DFT results

[DFT-PBEsol] U2O2Te in I4/mmm, no. 139, (101) face, film 11.1 angstroms in thickness: surface energy γ = 1.2 J m⁻²
[PET-OMat-S (machine-learned potential)] Nb3B4 in Immm, (100) surface, 7.8 Å film: surface energy γ = 3.2 J m⁻²
[DFT-PBEsol] A15 PdV3 in Pm-3n, no. 223, Si-for-vanadium substitution, site fraction 1/24: ΔE_sub = -1.0 eV
[DFT-HSE06] Ca2BN2F in Pnma, (001) surface, 14.9 Å film: surface energy γ = 0.8 J m⁻²
[HSEsol] VZnO3 in Cmcm, no. 63, (010) face, film 15.2 angstroms in thickness: ionization energy = 7.0 eV
[DFT-PBEsol] AlGa3Ca2 in Cm, no. 8, (010) face, film 9.0 angstroms in thickness: work function φ = 3.8 eV
[DFT-r2SCAN] Nb2Ti2C3N in R-3m, no. 166: unit cell dimension a = 3.100 Å, unit cell dimension c = 30.45 Å
[HISS] Ga3P2As in Cc, no. 9, (010) face, film 5.8 angstroms in thickness: EA = 4.7 eV